Computed values

We ran PBEsol on a titanium-for-magnesium substitution in spinel Mg2VO4 (1 of 8 replaced) and found that its N(E) within ~0.4 eV of EF is 0.381 states/eV per atom, its DOS spin polarization near EF is 97.03 %, its M_tot per cell is 6 Bohr magnetons and its max. atomic spin moment ms is 1.142 Bohr magnetons.

When trigonal Cd2 Pb1 S1 Te2 (space group P3m1, #156) is calculated with r2SCAN, the cell volume per atom is 35.5 Å3/atom.